Simulation summary

| Formula | Space group | Case | Method | Energy relative to the unstrained cell [meV/atom] | Uniaxial stress, positive in tension [GPa] |
|---|---|---|---|---|---|
| ordered Mo0.5W0.5O3 | P4mm | +3% uniaxial strain along [100], other dimensions held | DFT-PBE | 11.93 | 8.767 |